4H-SiC(000-1), with one H on each top C atom, after adsorbing 1.0 HF per nm², 0.98 nm² cell; r2SCAN+rVV10 (remark: a rebuilt layer, which a real surface needn't reach; from a provisional projection; on the hexagonally stacked one of this polytype's two terraces); mean ICOHP per F-Si bond, added F with 1 Si neighbors -8.29 eV; average F–Si ICOBI of added F atoms coordinated to 1 Si 0.62